DFT results

skutterudite CoSb$_3$ | vdW-DF3-opt2 | polycrystalline shear modulus G: 59.6 GPa | isotropic Young's modulus: 146 GPa | orientation-averaged Poisson's ratio: 0.226 | C11: 190 GPa | C12: 38.2 GPa | C13: 38.2 GPa; vs measured: shear modulus 60 GPa (skutterudite, 298 K, 99% dense), Young's modulus 148 GPa (skutterudite, 298 K, 99% dense), Poisson's ratio 0.23 (skutterudite, 298 K, 99% dense)
Cr$_2$FeO$_4$ (space group No. 227) | rev-vdW-DF2 | local spin moment on Fe: 3.07 Bohr magnetons | local spin moment on Cr: 2.32 Bohr magnetons